Computed values

| formula | symmetry | system | theory | remark | result |
|---|---|---|---|---|---|
| Al2B4P5N | C222 | - | r²SCAN+rVV10 | - | hole effective mass (harmonic mean over directions) 0.403 m_e |
| Mg2Zn3CdO6 | Cm, no. 8 | - | DFT (PBEsol) | - | hole effective mass (harmonic mean over directions) 0.627 m_e; energy relative to the composition-weighted average of MgZn2O3 and MgCd2O3 in their Cm forms 11.54 meV/atom |
| BaCu2O2 | I4_1/amd, no. 141 | - | DFT (PBE) | - | hole effective mass (harmonic mean over directions) 0.962 m_e |
| CsPbICl2 | P4/mmm | - | PBE+D3(BJ) | - | hole effective mass (harmonic mean over directions) 0.168 m_e; frequency of the highest optical mode at Γ in the computed cell 123.6 cm-1 |
| ZrSSe | C2/m, no. 12 | two-dimensional structure, 1 layer | GLLB-SC | - | hole effective mass (harmonic mean over directions) 0.269 m_e |
| rhombohedral tungsten disulfide | - | two-dimensional structure, 2 layers | DFT (LDA) | - | hole effective mass (harmonic mean over directions) 0.995 m_e |
| ZnGeBr6 | R3 | - | PBEsol+D3 | - | hole effective mass (harmonic mean over directions) 1.051 m_e; G_VRH 12.74 GPa; isotropic Young's modulus in the Voigt–Reuss–Hill (VRH) scheme 32.08 GPa; second-order elastic constant C11 54.16 GPa; second-order elastic constant C12 19.60 GPa |
| HfZrCl8 | P2, no. 3 | - | rVV10 | doubtful | hole effective mass (harmonic mean over directions) 1.925 m_e |
| Mo3S4Se2 | Cm, no. 8 | - | PBE+D3(BJ) | - | hole effective mass (harmonic mean over directions) 0.754 m_e |
| Sn2Ge6TeSSe6 | Cm, no. 8 | - | rVV10 | - | hole effective mass (harmonic mean over directions) 0.424 m_e; energy relative to the composition-weighted average of SnGe3SSe3 and SnGe3TeSe3 in their Pm forms 6.233 meV/atom |
| Li9BiSb2 | Immm | - | DFT (r2SCAN) | - | hole effective mass (harmonic mean over directions) 0.276 m_e; frequency of the highest optical mode at Γ in the computed cell 400.4 cm-1; energy relative to the composition-weighted average of Li3Bi and Li3Sb in their Fm-3m forms 1.250 meV/atom |
| FeAlGaF9 | P3m1, no. 156 | - | DFT (PBE) | doubtful | hole effective mass (harmonic mean over directions) 2.071 m_e |
| La4SeSO12 | C2, no. 5 | - | PBE+D3 | doubtful | hole effective mass (harmonic mean over directions) 3.304 m_e |
| Hf2ZrS2Se4 | Cm, no. 8 | two-dimensional structure, 2 layers | rVV10 | - | hole effective mass (harmonic mean over directions) 0.211 m_e |
| InB2AlP4 | Amm2, no. 38 | - | SCAN | - | hole effective mass (harmonic mean over directions) 0.305 m_e |
| WMoTe4 | Pmma | sheet, 2 layers | DFT (LDA) | doubtful | hole effective mass (harmonic mean over directions) 0.568 m_e |
| Ag2AlGaTe4 | I-4 | - | DFT (r2SCAN) | - | hole effective mass (harmonic mean over directions) 0.242 m_e; energy relative to the composition-weighted average of AgAlTe2 and AgGaTe2 in their I-42d forms 0.933 meV/atom |
| Al7P3Sb3As | P1, no. 1 | - | DFT (PBE) | - | hole effective mass (harmonic mean over directions) 0.304 m_e; energy relative to the composition-weighted average of Al7P3As4 and Al7P3Sb4 in their C2 forms 4.834 meV/atom |
| TaVMoWO11 | R3m, no. 160 | - | DFT (LDA) | doubtful | hole effective mass (harmonic mean over directions) 2.406 m_e |
| Pb8SeS7 | - | two-dimensional structure | revTPSS | - | hole effective mass (harmonic mean over directions) 0.172 m_e |
| ZrSn3S8 | P2/m | - | PBE+D3(BJ) | - | hole effective mass (harmonic mean over directions) 0.467 m_e |
| CrBr3 (chromium tribromide) | R-3, no. 148 | two-dimensional structure, 1 layer | rev-vdW-DF2 | - | hole effective mass (harmonic mean over directions) 3.930 m_e; largest atomic spin magnetic moment 2.904 Bohr magnetons |
| MgZn3Cd2O6 | Cm | - | DFT (r2SCAN) | - | hole effective mass (harmonic mean over directions) 0.655 m_e |
| CsKH6SnO6 | R3, no. 146 | - | DFT (PBE) | doubtful | hole effective mass (harmonic mean over directions) 3.712 m_e |